Calculated properties

HSE06+D3 gives ZrHf5S2Se10 in P1 a mean Hf–neighbor distance (6 nearest neighbors) of 2.639 Å. r2SCAN predicts that Pt4Ni4Ru4Ti3Ta in Immm has a DOS within ~0.4 eV of EF of 0.818 states/eV per atom and a TaRuNiPt–TiRuNiPt mixing energy (Pmmm endmembers as reference) of -3.594 meV per atom. HSE06 gives a Ru_{Ti} center in antiferrodistortive TiSrO3 (1 of 8 replaced) a calculated occupied-unoccupied gap of 1.292 eV, a net magnetic moment of the simulation cell (spin only) of 2 μ_B and a maximum local spin moment of 1.507 μ_B. HSE06 gives a K_{Cs} center in NpCs2Br6 in Fm-3m (1 of 8 replaced) (remark: doubtful) a calculated maximum gap around the Fermi energy of 3.035 eV and a calculated occupied-unoccupied gap of 3.035 eV. HSE06 gives the (001) facet of RaTe in Fm-3m (10.7 Å thick film) a calculated lowest direct band-gap energy E_dir of 2.599 eV. PBEsol predicts that a thin (010)-oriented layer of Ag3Pt (film thickness ~8 Å, {110}-oriented with respect to the parent cubic axes, Au in place of the outermost Ag) has a mean NN distance of 2.743 Å, a thickness between the outermost atoms of 7.009 Å and a minimum distance d_min from a substitution site to any atom in the rest of the slab of 2.751 Å. r2SCAN predicts that a S_{O} center (site 2 of 3) in alpha-ZrBaP2O8 (1 of 32 replaced) has a substitution energy E_sub of 2.78 eV. SOGGA gives Zn8AuAg3Ti4 in I4/mmm a DOS within ~0.4 eV of EF of 0.914 states/eV per atom. r2SCAN gives MnFe2F8 in I-42m (remark: not the ground state) a volume per atom of 11.5 Å^3/atom. HSE06 gives a Zn_{Ga} center (next to 6 Ga, 6 Pd and 1 Pt) in Ga4Pd3Pt in R3 (1 of 16 replaced) a substitution energy E_sub of 0.50 eV. LDA gives the (100) facet of K2S3 in Cmc21 (10.8 Å thick film) an E_vac − E_CBM of 3.21 eV. LDA gives the (101) facet of ZnBa2 in I4/mcm (5.5 Å thick film) a DOS within ~0.2 eV of EF of 1.345 states/eV per atom. TPSS predicts that ordered Cs0.5RbKLi0.5Bi in R-3m has an effective mass of electrons of 0.10 m_0. r2SCAN+SOC predicts that a Lu_{Ru} center in orthorhombic RuB2 (1 of 8 replaced) has a DOS within ~0.4 eV of EF of 0.269 states/eV per atom. PBEsol gives ordered NbW0.5Mo1.5 in Cmmm a DOS within ~0.4 eV of EF of 0.539 states/eV per atom. HSE06 predicts that Al substituting for Sn (next to 6 Nb and 6 Sn) in Nb3TiC2Sn2 in P3m1 (1 in 8) has a substitution energy E_sub of -0.40 eV. TASK gives the (110) facet of CuNiScMg in F-43m (4.4 Å thick film) a DOS within ~0.2 eV of EF of 0.797 states/eV per atom. HSE06 gives the (101) facet of NbNiGe2 in P4/nmm (10.1 Å thick film) (remark: doubtful: it includes the strain energy of another functional's geometry) a γ_surf of 2.02 J/m2. HSE06 gives a K_{Sr} center (4-fold site) in InCuSr2O3S in P4/nmm (1 of 8 replaced) (remark: doubtful) a net magnetic moment of the simulation cell (spin only) of 0.000 μ_B and a maximum local spin moment of 0.000 μ_B. TASK predicts that an Y_{Ca} center in Mg9Ca2Sr in R-3m (1 of 8 replaced) has a DOS within ~0.4 eV of EF of 0.484 states/eV per atom. vdW-DF3-opt1 predicts that the (11-20) facet of GaAu in P63/mmc (9.6 Å thick film) has a DOS within ~0.2 eV of EF of 0.434 states/eV per atom. r2SCAN predicts that a V_{Ir}× center in NiIr2La2 in C2/m (calculated in a cell of 30 atoms) has a DOS within ~0.4 eV of EF of 0.639 states/eV per atom. PBEsol+D3(BJ) predicts that the (010) surface of HgZn4S4Se in Imm2 (7.8 Å film) has an ionization energy of 5.53 eV. PET-MAD-S 1.6 (machine-learned potential) predicts that the (100) facet of ZnHf2Si in P21/m (9.9 Å thick film) has a γ_surf of 2.11 J/m2.